Calculated properties

initially bare amorphous HfO2, then modified (O replaced by 2 F: 5.0 per nm²), recoil ejection of HfF5 from the surface, kick along the outward normal to the group HfF5 as a whole with ligands that it shared with its neighbours, which has 1 Hf-F and 4 F-Hf bonds to the surface and whose Hf lies 1.87 Å below the highest atom, 1.19 nm² cell at 0 K by r2SCAN (remark: not checked against measurements; a learned potential made the glass) → frozen-geometry removal energy E_rem of neutral HfF₅ 13.01 eV
diffusion of Ag along the Cu(111)–α-quartz SiO₂(0001) coincidence boundary, SiO₂ being O-terminated, lattices matched 4:1 by surface cells, in-plane rotation 0°, SiO₂ lattice strained to fit by 2.8% and 2.8% by PBEsol (remark: the same calculation in r2SCAN missed its lab check; an idealized interface) → relative energy of substitutional Ag, referenced to the most stable Ag state there 0.17 eV, relative energy of the substitutional Ag–vacancy pair on Cu sites, referenced to the most stable Ag state there 0.00 eV, energy of the Ag interstitial/interstitialcy relative to the lowest-energy Ag configuration there 0.59 eV
initially bare 4H-SiC(11-20), after adsorbing 18.6 H per nm², removal of one surface atom as CH4(g), 1.07 nm² cell by RPBE//r2SCAN+rVV10 (remark: not checked against measurements; a rebuilt layer, which a real surface needn't reach; an upper bound) → energy required for removal at the least strongly held site found, any ligands being taken from the surface 2.24 eV
cubic ZnS (F-43m) doped with Cl on 1.56% of the S sites (4.0×10²⁰ cm⁻³), without spin-orbit coupling, periodic arrangement of neutral dopant atoms, undoped bulk r2SCAN cell dimensions by r2SCAN (remark: not checked against measurements) → rigid-band EF − E_CBM of the pure host at equal electron concentration 0.732 eV, rigid-band density of states at the Fermi level of the undoped host at the same electron concentration 1.1e+21 per eV per cm³